crystal & space group & case & method & remark & result \\
\hline
Bi3Sb & R3m & - & PET-OMAD-S (machine-learned potential) & - & cell volume per atom 33 A^3/atom \\
Ba2MnCdO4 & P4/mmm & -2.4% biaxial strain in the (001) plane & DFT-PBEsol & doubtful & strain energy 13.16 meV/atom \\
AlB2 & P6/mmm & +1.5% biaxial strain in the (10-10) plane & WC & - & cell volume per atom 9 A^3/atom \\
SnGeSe2 & R-3m & +1.5% uniaxial strain along [1-100] & PET-OMAD-S (machine-learned potential) & - & strain energy 0.884 meV/atom; uniaxial tensile stress (negative in compression) 0.778 GPa \\